When Cd on Al's site in Al8SbAs7 (F-43m) (an ordered alloy, on the 16e site with 3 As + 1 Sb neighbours at a mean 2.49 Å) is calculated with DD-RSH-CAM, the distance from the Cd atom to its nearest neighbour, As (charge 0) is 2.58 Å, the displacement of the Cd atom from the lattice site (charge 0) is 0.14 Å, the distance from the Cd atom to its nearest neighbour, As (charge -1) is 2.60 Å and the displacement of the Cd atom from the lattice site (charge -1) is 0.09 Å. When Cd on Ga's site in luzonite Ga3AlAs4 (P-43m) (an ordered alloy) is calculated with HSE06, the distance from the Cd atom to its nearest neighbour, As (charge -1) is 2.58 Å and the displacement of the Cd atom from the lattice site (charge -1) is 0.01 Å.